Computed values

Compound & System & Functional & Remark & Quadrupole coupling C_Q of ¹⁷O [MHz] \\
\hline
amorphous In-Ga-Zn oxide (In:Ga:Zn = 10:1:1) & O atom (bonded to 4 In at 2.07 to 2.24 Å), defect-free, quenched sample 7 & r²SCAN with semicore states & such values missed their lab check; a learned potential made the glass & 2.19 \\